Calculated properties

At the r2SCAN meta-GGA level, the (10-1) surface plane of YSc5N6 (space group C2/m) (terminated by YSc5N6 over YSc5N6, from the bulk band edges) shows an ionization potential of 3.63 eV.